AgGaCl3Br (space group P1), +2% strain applied along the [100] axis
functional: r2SCAN
elastic strain energy: 0.165 meV per atom
longitudinal stress in uniaxial tension (+) or compression (−): 0.085 GPa

InAl4N2P3 (space group R3m), ε_biax = +1% in the (10-10) plane
functional: PBEsol
elastic strain energy: 1.919 meV per atom
mean in-plane stress (negative in compression): 1.802 GPa

Al3GaP2As2 (space group Amm2), -0.8% strain applied along the [100] axis
functional: r2SCAN
elastic strain energy: 0.568 meV per atom
longitudinal stress in uniaxial tension (+) or compression (−): -1.055 GPa

rhombohedral aluminium carbide, +3.38% [1-100]/[0001] shear strain
functional: r2SCAN
elastic strain energy: 4.782 meV per atom
σ_shear: 3.974 GPa

ScInN2 (space group P-4m2), [001] axis strained by +1.5%, remaining dimensions unchanged
functional: PBEsol
elastic strain energy: 1.491 meV per atom
longitudinal stress in uniaxial tension (+) or compression (−): 2.474 GPa

Ga5Al2SbAs6 (space group R3m), +2% strain applied along the [11-20] axis
functional: GFN1-xTB (tight binding)
elastic strain energy: 1.922 meV per atom
longitudinal stress in uniaxial tension (+) or compression (−): 1.316 GPa

1T-hafnium diselenide (space group P-3m1), +5.4% [1-100]/[11-20] shear strain
functional: vdW-DF3-opt1
elastic strain energy: 10.82 meV per atom
σ_shear: 2.598 GPa

TaNbSi2C4 (space group P3m1), ε_biax = -3% in the (10-10) plane
functional: PET-OMat-S (machine-learned potential)
elastic strain energy: 27.64 meV per atom
mean in-plane stress (negative in compression): -12.14 GPa

Hf2N2S (space group P-3m1), +2.25% strain applied along the [0001] axis
functional: N12
elastic strain energy: 4.694 meV per atom
longitudinal stress in uniaxial tension (+) or compression (−): 5.176 GPa

ZnAl4As4S (space group R3m), ε_biax = +2.4% in the (0001) plane
functional: r2SCAN+D3(BJ)-ATM
elastic strain energy: 12.91 meV per atom
mean in-plane stress (negative in compression): 3.770 GPa

Ag4SnSb (space group P4/mmm), ε_biax = +1.5% in the (110) plane
functional: AM05
remark: doubtful
elastic strain energy: 3.463 meV per atom

Pb4CdSTe4 (space group R-3m), [1-100] axis strained by +3%, remaining dimensions unchanged
functional: PBEsol
elastic strain energy: 5.921 meV per atom
longitudinal stress in uniaxial tension (+) or compression (−): 1.966 GPa

wurtzite gallium(III) nitride (space group P63mc), ε_biax = +1% in the (10-10) plane
functional: GFN1-xTB (tight binding)
elastic strain energy: 1.584 meV per atom
mean in-plane stress (negative in compression): 1.937 GPa

β-beryllia, ε_biax = +2.4% in the (100) plane
functional: r2SCAN
elastic strain energy: 10.47 meV per atom
mean in-plane stress (negative in compression): 9.944 GPa

Al3InS6 (space group Cm), ε_biax = +3% in the (001) plane
functional: r2SCAN+D4
elastic strain energy: 10.78 meV per atom
mean in-plane stress (negative in compression): 2.192 GPa

InAl3SbAs3 (space group P3m1), ε_biax = -1.5% in the (10-10) plane
functional: N12
elastic strain energy: 4.606 meV per atom
mean in-plane stress (negative in compression): -1.996 GPa

Bi3InS6 (space group R3m), +1.5% biaxial strain in the (0001) plane
functional: PET-MAD-S 1.6+D3(BJ) (machine-learned potential)
elastic strain energy: 3.518 meV per atom
mean in-plane stress (negative in compression): 1.497 GPa

rocksalt barium monoxide, ε_biax = +1% in the (110) plane
functional: rigid-ion Morse (force field)
elastic strain energy: 1.294 meV per atom
mean in-plane stress (negative in compression): 0.989 GPa

MgBe5S2Te4 (space group P3m1), +1.5% strain applied along the [0001] axis
functional: PBEsol
elastic strain energy: 1.847 meV per atom
longitudinal stress in uniaxial tension (+) or compression (−): 1.884 GPa

In4GaP3Sb2 (space group R3m), +1.6% (11-20) biaxial strain, out-of-plane dimension fixed
functional: r2SCAN
elastic strain energy: 5.879 meV per atom
mean in-plane stress (negative in compression): 2.025 GPa

CsRbSbF5 (space group Amm2), +1.6% biaxial strain in the (100) plane, other dimensions held
functional: PBEsol
elastic strain energy: 1.117 meV per atom
mean in-plane stress (negative in compression): 0.521 GPa

D022 VPd3, +3% [100]/[001] shear strain
functional: MEAM (force field)
elastic strain energy: 4.086 meV per atom
σ_shear: 3.015 GPa

GaScIn2N4 (space group Cm), ε_biax = +1% in the (100) plane
functional: r2SCAN
elastic strain energy: 3.146 meV per atom
mean in-plane stress (negative in compression): 4.286 GPa

Ba3NiO4 (space group R-3c), [11-20] axis strained by +2.4%, remaining dimensions unchanged
functional: r2SCAN
remark: doubtful: two programs disagree under PBEsol
elastic strain energy: 4.456 meV per atom